DFT results

Within ωB97M-V/SMD//B3LYP-D4, the first transition state in the aqueous cleavage of the Si-C bond of SiF3-CH2SiH3 (a cluster model of SiC or SiCO) by two HF (3 further explicit waters, etchant at 1 mol/L, its parts already together, associative path; at this point: Si-F forms and H transfer) is found to have a WBI(Si–C_leaving) of 0.82, a central Si atomic charge (IAO) of 1.98 e, a partial charge on the leaving carbon from intrinsic atomic orbital analysis of -1.14 e and a Si-F Wiberg bond order (forming bond) of 0.16. the first transition state in the aqueous cleavage of the Si-C bond of SiF3-C(SiH3)3 (a cluster model of SiC or SiCO) by HF (3 further explicit waters, etchant at 1 mol/L, associative path; at this point: Si-F forms and H transfer) was studied in ωB97M-V/SMD//B3LYP-D4, where its WBI(Si–C_leaving) equals 0.80, its central Si atomic charge (IAO) equals 1.98 e, its partial charge on the leaving carbon from intrinsic atomic orbital analysis equals -1.46 e and its Si-F Wiberg bond order (forming bond) equals 0.12.